Calculated properties

1. AlInP2 (P-4m2), aluminum-site antimony: r²SCAN with HSE06 band edges (remark: such peaks were too low in GaN) PL band maximum ħω_max for radiative capture of a VBM hole in charge state 0 1.02 eV
2. monoclinic As2Se3 (P21/c), Bi on Se's site, on the 4e site with 2 As neighbours at a mean 2.45 Å: r²SCAN+rVV10 with HSE06 band edges (remark: such peaks were too low in GaN; this method missed its lab check on levels) PL band maximum ħω_max for radiative capture of a VBM hole in charge state -1 0.97 eV
3. B-tantala, oxygen-site bromine, on the 4e site with 2 Ta neighbours at a mean 1.91 Å: r²SCAN with HSE06 band edges (remark: such peaks were too low in GaN; this method missed its lab check on levels) emission peak energy for radiative electron capture in charge state +2 3.07 eV
4. ZnMgO2 (Pmc2_1), zinc-site lithium, an ordered alloy: r²SCAN with HSE06 band edges + a polaron self-interaction correction (remark: such peaks were too low in GaN; this method missed its lab check on levels) emission peak energy for radiative electron capture in charge state 0 1.86 eV
5. rhombohedral perovskite LAO, lanthanum-site titanium: r²SCAN with HSE06 band edges (remark: such peaks were too low in GaN; this method missed its lab check on levels) PL band maximum ħω_max for radiative capture of a VBM hole in charge state 0 1.67 eV
6. Al3GaP4 (P-43m), gallium-site strontium, an ordered alloy: r²SCAN with HSE06 band edges (remark: such peaks were too low in GaN; this method missed its lab check on levels) emission peak energy for radiative electron capture in charge state 0 1.29 eV
7. zinc-blende ZnS (F-43m), interstitial W: r²SCAN with HSE06 band edges (remark: a lower state may be missing; such peaks were too low in GaN) PL band maximum ħω_max for radiative capture of a VBM hole in charge state +1 1.44 eV
8. HfZrO4 (P-1), Ba on Zr's site, an ordered alloy: r²SCAN with HSE06 band edges + a polaron self-interaction correction (remark: a charge may not be stable; such peaks were too low in GaN) emission peak energy for radiative electron capture in charge state -1 2.30 eV
9. 2H-molybdenum ditelluride, molybdenum-site lanthanum: r²SCAN+rVV10 with HSE06 band edges (remark: the carriers may be the host's own; such peaks were too low in GaN; this method missed its lab check on levels) emission peak energy for radiative electron capture in charge state 0 0.60 eV
10. cubic calcium fluoride, calcium-site potassium: r²SCAN with HSE06 band edges + a polaron self-interaction correction (remark: such peaks were too low in GaN; this method missed its lab check on levels) emission peak energy for radiative electron capture in charge state 0 4.21 eV
11. PZT 50/50 (R3m), lead-site chromium, on the 3a site with 9 O neighbours at a mean 2.77 Å: r²SCAN with HSE06 band edges (remark: a lower state may be missing; such peaks were too low in GaN; this method missed its lab check on levels) PL band maximum ħω_max for radiative capture of a VBM hole in charge state 0 0.87 eV